At the Hartree-Fock level, Rb2PdSe2 (space group Immm) shows a calculated minimum direct band gap of 8.434 eV.
At the HISS+SOC level, Na2CdCl4 (space group Cmmm) shows a calculated minimum direct band gap of 6.052 eV.